First-principles data

gaseous BCl3(SMe2), name: trichloro(dimethyl sulfide)boron
functional: G0W0@ωB97X-D3(BJ)//ωB97X-D3(BJ)
ionisation energy of occupied level 1, counted from the highest, degenerate levels grouped: 10.6 eV
ionisation energy of occupied level 2, counted from the highest, degenerate levels grouped: 11.0 eV
ionisation energy of occupied level 3, counted from the highest, degenerate levels grouped: 11.6 eV
ionisation energy of occupied level 4, counted from the highest, degenerate levels grouped: 12.1 eV
ionisation energy of occupied level 5, counted from the highest, degenerate levels grouped: 13.8 eV
ionisation energy of occupied level 6, counted from the highest, degenerate levels grouped: 14.4 eV

zinc-blende ZnS (space group F4̄3m), S_Zn, charge +2, atom: Zn with 3 S at 2.25 to 2.26 Å, 2.9 Å from the defect
functional: PBEsol ΔSCF on r²SCAN geometries
remark: such values missed their lab check, which had only other elements
Zn 2p core-level shift relative to the perfect crystal: 1.25 eV

dissociation of adsorbed SiIN(C(CH₃)(NCH(CH₃)₂))(CH(CH₃)₂) into adsorbed iPr-amd and adsorbed SiI on Co/Si-terminated CoSi₂(110), iPr-amd: N,N'-diisopropylacetamidinate
functional: r²SCAN+rVV10//rev-vdW-DF2
remark: not checked against measurements
reaction energy E_rxn, non-interacting separate adsorbates: -0.87 eV

rutile GeO2 (space group P42/mnm), Zn on Ge's site, charge 0, spin 1, about Cs symmetry, nucleus: Ge with 6 O at 1.82 to 1.95 Å, 1.95 Å from the atom with the most spin
functional: HSE06
remark: the isotropic part lacks core polarization
principal HFCC A(⁷³Ge), smallest in magnitude: 6.37 MHz
intermediate-magnitude principal value of the ⁷³Ge hyperfine tensor: 6.68 MHz
largest-magnitude principal value of the ⁷³Ge hyperfine tensor: 6.93 MHz

niobium nitride (Nb₂N) (space group P3̄1m), Sn solute, Δμi ≤ 0 and vacancy E_f ≥ 0 as the only bounds on the rich limits, no limits from other compounds
functional: optB86b-vdW on r²SCAN geometries
remark: not checked against measurements; a lower, disordered structure isn't counted; this route is in doubt
Q_int (equilibrium, Nb-rich, from the most stable site): 5.71 eV
Q_int (equilibrium, N-rich, from the most stable site): 7.29 eV

α-Ga₂O₃ (R-3c) doped with Si on 3.12% of the Ga sites (1.3×10²¹ cm⁻³), periodically repeated neutral dopants, lattice constants fixed at the undoped r2SCAN values
functional: r2SCAN
remark: not checked against measurements
mean stress-free linear lattice strain: 0.044 %
(c − c₀)/c₀ expected on cell optimisation: 0.044 %
strain normal to the c axis if the cell were allowed to relax: 0.043 %
linear lattice dilation per unit dopant density: 0.34 Å^3
calculated strain-only band gap change ΔEg on doping: -0.015 eV

Ru(0001) (clean), band of the antisymmetric N-C stretch of CH3 bonded to N (mixed with the rock of CH3 bonded to N; the 3rd highest in wavenumber of 3 such; 2 modes per cell) at the reacting site after the step Ti(NMe2)4 → Ti(NMe2)3* + NMe2*, cell area 1.0 nm²
functional: r²SCAN+rVV10
remark: such values missed their lab check in r2SCAN+rVV10; the product may have lower forms
intensity-weighted centroid of the harmonic frequencies: 1037 cm⁻¹

[Cd(C₂H₃O₂)(OH)(H₂O)₃] (solvent: water), distorted trigonal bipyramidal, singlet, ligand bound by 1 carboxyl O; ligand, in any protonation state: acetate
functional: ωB97M-V/SMD//B3LYP-D4 with no outer waters
intrinsic atomic orbital (IAO) charge of the Cd atom: 1.55 e
summed intrinsic-atomic-orbital charge over the acetate ligand: -0.78 e
average H2O ligand charge (IAO): 0.02 e
IAO charge on the hydroxide ligand: -0.82 e
net atomic charge of the most positive H from IAO population analysis: 0.430 e